At the r²SCAN level, the La_Zr–Ti_Zr center in baddeleyite (zirconia) (q = -1) (remark: such values missed their lab check, which had only other elements) shows an initial-state Zr 3d BE shift vs. pristine bulk (one atom, 3.0 Å from defect center) of -0.31 eV, an initial-state Zr 3d BE shift vs. pristine bulk (one atom, 3.1 Å from defect center) of -0.16 eV, an initial-state Zr 3d BE shift vs. pristine bulk (one atom, 4.3 Å from defect center) of -0.29 eV and an initial-state Zr 3d BE shift vs. pristine bulk (one atom, 4.7 Å from defect center) of -0.34 eV.